Simulation summary

compound; space group; case; functional; remark; result
Zr3Ni4Si4; Immm; Zr-site Ti (Ti_Zr) (12-fold site), 1 in every 9 substituted; DFT-r2SCAN; -; substitutional energy 0.44 eV
CuInGa3; P21/m; (010) surface, 5.8 Å film; DFT (LDA); -; work function Φ 4.58 eV
NbRh; P4/mmm; -; DFT-PBEsol; -; near-Fermi-level density of states (DOS, window half-width ≈ 0.4 eV) 0.832 states/eV per atom
Ca4AsBiO; I4mm; H substituting for O, 1 in 5; r2SCAN+D3(BJ); -; "computed largest gap near EF 1.182 eV; computed occupied-unoccupied gap 0.159 eV"
ordered In0.6Ga0.4Sb; Cm; -; r2SCAN+D3(BJ)-ATM+SOC; -; computed occupied-unoccupied gap 0.046 eV
Sn3Ge5SeTe7; P1; neutral Te interstitial, 32-atom cell, from the pure elements; DFT-r2SCAN; doubtful: it includes the strain energy of another functional's geometry; energy of formation 3.35 eV
YMnGe; Pnma; Mo substituting for Mn, 1 in 8; vdW-DF-C09; doubtful: it includes the strain energy of another functional's geometry; substitutional energy 0.51 eV
Na2PtSe2; Cmc21; -; evGW0@r2SCAN; -; "computed largest gap near EF 2.185 eV; computed occupied-unoccupied gap 2.185 eV"